| crystal | system | theory | remark | height of the first electrode layer above the film's outermost cations [Å] | buckling Δz of the first electrode plane [Å] | total Bader charge in the interface-side half of the electrode slab [e/nm²] | average net Bader charge of the outermost O in the film [e] | height of the film's outermost O atom relative to its last cation plane [Å] |
|---|---|---|---|---|---|---|---|---|
| a shorted capacitor of polar (Pca21) ZrO2 (001) between Mo(110) electrodes | 8 cation planes thick, bcc Mo strained to fit the film, abrupt single-domain model, polarization counted from cubic fluorite, with 1/2 F added for each outermost cation at its top interface, polarized toward the top interface, at the interface that the polarization points away from | r²SCAN+rVV10 | not checked against measurements | 2.79 | 0.27 | 3.11 | -1.25 | 1.50 |